DFT results

Compound, Space group, Theory, Remark, Energy of mixing from WSnS4 and WHfS4 in the Pmma structure [meV/atom]
W2HfSnS8, "Pmm2, No. 25", PET-OMat-S (machine-learned potential), doubtful: it includes the strain energy of another functional's geometry, 0.304